First-principles data

crystal, space group, case, method, remark, WF [eV]
NbP, I4_1md, "(110) face, d_slab = 7.0 Å", DFT-LDA, -, 4.22
B2 CoHf, Pm-3m, "(110) face, d_slab = 13.2 Å", DFT (PBE), not the ground state, 4.00
MoSi2-type AlCr2, -, "(110) face, d_slab = 10.3 Å", DFT-LDA, doubtful, 5.10
Co3Fe, -, "(001) thin film, slab thickness ca. 8 Å, Miller indices {111} referred to the underlying cubic lattice", DFT (PBEsol), -, 5.18
GeSiCSn, P3m1, "(11-20) surface, 5.6 Å film", PBE+D3(BJ), -, 4.91
Pd2SiGe, Pmc21, "(010) surface, 12.3 Å film", BLYP, -, 3.90
FeNi3, I4/mmm, "(100) face, d_slab = 5.3 Å", DFT (PBE), -, 4.72
CNTi2, P-3m1, "(10-10) face, d_slab = 7.8 Å", AM05, -, 2.36
AgAl5Cu4, Cm, "(010) face, d_slab = 8.2 Å", DFT (PBEsol), -, 4.70
Si2Sr, -, "(11-20) thin film, thickness ~10 Å, Ba replacing the outermost Sr atoms", DFT (PBEsol), -, 3.09
SeTe11, C2, "(001) face, d_slab = 17.7 Å", DFT (PBEsol), -, 4.78
CGe5Si2, P3m1, "(11-20) face, d_slab = 5.7 Å", DFT (PBEsol), -, 4.72
BiSb3Se2Te4, -, "antimony-site lead (site 1 of 3) in a sheet, sublattice concentration 1/6", r²SCAN+rVV10, -, 5.30
Al2CoPt, P2_1, "(001) face, d_slab = 9.4 Å", DFT (PBEsol), -, 4.67
WMoSi4, C2/m, "(100) surface, 3.9 Å film", DFT (PBEsol), -, 4.46
NbWSe4, Cm, "sheet, 2 layers", DFT-LDA, -, 5.70
Cl3Fe, -, "iron-site zirconium in a sheet, sublattice concentration 1/8", LAK, -, 6.34
B2 RuAl, Pm-3m, "(110) surface, 8.5 Å film", DFT (PBEsol), -, 4.79
TaC, -, "(110) film, about 9 Å thick, with Hf for the outermost Ta", DFT (PBEsol), -, 3.40
HfPtSi2, Pmn21, "(010) surface, 11.4 Å film", DFT (PBEsol), -, 3.93
Al4Cu, -, "(001) thin film, slab thickness ca. 12 Å, Miller indices {311} in the underlying cubic lattice, Sn substitution at the outermost Al positions", DFT (PBEsol), -, 4.11
1T-NbS2, P-3m1, "two-dimensional crystal, 5-layer", DFT (PBEsol), -, 5.50
nickeline (AsNi), -, "(11-20) face, d_slab = 7.2 Å", DFT (PBEsol), -, 4.97
Ni2TlS2, I4/mmm, "(101) surface, 7.1 Å film", DFT-LDA, -, 4.91
AgAl, R-3m, "(11-20) face, d_slab = 10.4 Å", DFT (PBE), -, 4.23
MoW, Cmmm, "(010) face, d_slab = 6.7 Å", DFT (PBEsol), -, 4.82
C, -, "substitutional boron impurity in a sheet, doped with 5.56% boron", r²SCAN+rVV10, -, 5.40
NbS4W, Cm, "two-dimensional crystal, 2-layer", DFT-LDA, -, 6.12
TiSnS2Se2, Pm, "sheet, 1 layer", optB88-vdW, doubtful, 6.11
MnP-type AsCr, -, "(100) face, d_slab = 5.6 Å", DFT (r2SCAN), "doubtful: the cells may differ in a second way, such as a distortion that only some of them made, so their differences needn't come from the stated change", 5.33
CHfNNb, R3m, "(11-20) face, d_slab = 9.4 Å", DFT-LDA, -, 3.65
MoTi, Cmmm, "(010) face, d_slab = 14.0 Å", DFT (PBE), -, 4.61